Compound	System	Functional	Remark	Reaction energy ΔE for taking up the ligand [eV]
surface-fluorinated bixbyite In$_2$O$_3$(111) (F coverage: 3.4 atoms/nm²)	reaction In* + F* + HNMe2(g) → In(NMe2)* + HF(g) at a top In atom (originally bonded to 3 O and 3 F), simulation cell with a 1.78 nm² cross-section parallel to the surface	RPBE//r2SCAN+rVV10	not checked against measurements	1.32
bare wurtzite ZnO(10-10)	reaction Zn(Me2amd)* + H(Me2amd)(g) → Zn(Me2amd)2* + H* (on O) (Me2amd = N,N'-dimethylacetamidinate) at a top Zn atom (originally bonded to 3 O), 1.34 nm² cell	HSE06-D3(BJ)//r2SCAN+rVV10	not checked against measurements; a state may be metastable; crowded by its periodic images	-1.65
bare amorphous Al2O3	reaction Al* + Hacac(g) → Al(acac)* + H* (on O) at a top Al atom (originally bonded to 3 O), 1.11 nm² cell	RPBE//r2SCAN+rVV10	not checked against measurements; one patch of a glass that a learned potential made	-2.13
bare bixbyite Y2O3(111)	reaction Y* + HCOOH(g) → Y(HCOO)* + H* (on O) at a top Y atom (originally bonded to 5 O), 1.94 nm² cell	RPBE//r2SCAN+rVV10	not checked against measurements; a state may be metastable	-1.86
amorphous HfO$_2$ with 6.7 F/nm²	reaction Hf(CH3)2* + F* + CH4(g) → Hf(CH3)3* + HF(g) at a top Hf atom (originally bonded to 5 F and 1 O), simulation cell with a 1.19 nm² cross-section parallel to the surface	ωB97M-V//r2SCAN+rVV10	not checked against measurements; a state may be metastable; one patch of a glass that a learned potential made; the surface is metastable, as it has a lower form	2.70
amorphous SiO$_2$ at a free-OH density of 1.4 nm⁻²	reaction Si* + HCOOH(g) → Si(HCOO)* + H* (on O) at a top Si atom (originally bonded to 4 O), simulation cell with a 1.45 nm² cross-section parallel to the surface	HSE06-D3(BJ)//r2SCAN+rVV10	not checked against measurements; one patch of a glass that a learned potential made; the site is in a strained three-membered ring; the surface is metastable, as it has a lower form	-1.70
bare NiO(100)	reaction Ni* + H(Me2amd)(g) → Ni(Me2amd)* + H* (on O) (Me2amd = N,N'-dimethylacetamidinate) at a top Ni atom (originally bonded to 5 O), 1.38 nm² cell	rev-vdW-DF2//r2SCAN+rVV10	not checked against measurements	-1.21
(01-12) facet of InF$_3$	reaction In(acac)* + F* + Sn(acac)2(g) → In(acac)2* + SnF(acac)(g) at a top In atom (originally bonded to 6 F), simulation cell with a 1.17 nm² cross-section parallel to the surface	RPBE//r2SCAN+rVV10	not checked against measurements; a state may be metastable; crowded by its periodic images	0.66